crystal, space group, case, theory, remark, result
bare GaN(10-10) surface, -, "N atom (bonded to 2 H and C, and to Ga of the surface; donating an H bond to N) of intact adsorbed aniline, surface coverage 1.01 nm⁻²", r2SCAN ΔSCF on r2SCAN+rVV10 geometries, "its lab check passed, but had no case like this", "N 1s binding energy (referenced to the vacuum level of the adsorbate-free surface, calibrated to one measured line) 405.76 eV; ΔE_B(N 1s) relative to the substrate line 3.97 eV; initial-state component of the N 1s binding energy shift with respect to the substrate line 2.51 eV; final-state relaxation term in BE(N 1s) − BE(substrate N 1s) 1.46 eV"
m-hafnium oxide, -, "pair made of hydrogen at an interstitial site and hydrogen at an interstitial site, μ_tot(q = +1) = 1 μB, μ_tot(q = 0) = 0 μB, q = +1 in a metastable atomic configuration", DD-r2SCAN, one charge is never the lowest (negative U); from an extrapolated curve; such values missed their lab check, "reorganization energy in charge state +1, from the optimized geometry of charge state 0 2.19 eV"
Os_Mo defect in a free-standing 2H-MoTe2 monolayer, -, -, HSE06, such values missed their lab check, E(0/-) - E_VBM 1.28 eV; E_CBM - E(0/-) 0.29 eV; ε(0/-1) vs. vacuum -3.94 eV
gaseous In(NH2)2⁻, -, anion of: diamidoindium, ωB97M-V//ωB97X-D3(BJ), -, lowest-energy spin multiplicity 1
HfZrO4 (HZO), "P2_1, #4", "cerium on the zirconium site, chemically ordered alloy", G0W0 from r2SCAN + r2SCAN relaxation energies, less sure for a partly filled d or f shell; the host's gap may be too narrow; a doubtful quasiparticle; not converged with the cell's size; not checked against measurements, E(0/-) - E_VBM 3.45 eV
elementary step ScI2* + H* → ScI* + HI* on Al/Sc-terminated Al3Sc(111), -, -, r2SCAN+rVV10//rev-vdW-DF2, "the same calculation in rev-vdW-DF2 missed its lab check; no saddle, and the path may rise further; the top lies below the separated reactants or products", proposed-path barrier height with the reactants adsorbed far apart as the zero of energy 2.66 eV
Mo2N (dimolybdenum nitride), "I4_1/amd, #141", "unsupported (001) film with a thickness of 0.79 nm, made, 12 atomic layers, 300 K, current along the more conductive in-plane <100> axis", RPBE on rescaled r2SCAN geometries, not checked against measurements, Sharvin conductance per width G_Sh/W at a Fermi-level offset of -0.2 eV 8.10 G₀/nm; Sharvin conductance per width G_Sh/W at a Fermi-level offset of -0.1 eV 7.96 G₀/nm; Sharvin conductance per width G_Sh/W at a Fermi-level offset of +0.1 eV 7.23 G₀/nm; Sharvin conductance per width G_Sh/W at a Fermi-level offset of +0.2 eV 7.31 G₀/nm
neutral Ca atom interacting with a neutral Co atom in vacuum, -, "collision: head-on, energy: CM frame, electronic state: lowest found", scalar-relativistic MP2, not checked against measurements, minimum approach distance at an energy of 100 eV 0.890 Å; minimum approach distance at an energy of 300 eV 0.693 Å; minimum approach distance at an energy of 1000 eV 0.503 Å; minimum approach distance at an energy of 3000 eV 0.3361 Å